Simulation summary

At the DFT-PBEsol level, trigonal HfSi₂C₃ (P3m1) shows an average volume per atom of 12.1 Å3/atom. According to rev-vdW-DF2, trigonal Mo₄SSeTe₆ (P3m1) (+1% (101̄0) biaxial strain) has an average volume per atom of 24.1 Å3/atom.